DFT results

Crystal & Case & Method & Remark & ⁷¹Ga C_Q [MHz] \\
\hline
InGaZnO4 quenched into the amorphous state at 270 K ps⁻¹ & Ga atom (bonded to 4 O at 1.83 to 1.90 Å), defect-free, quenched sample 1 & HSE06 on r2SCAN geometries & such values missed their lab check; a learned potential made the glass & 31.4 \\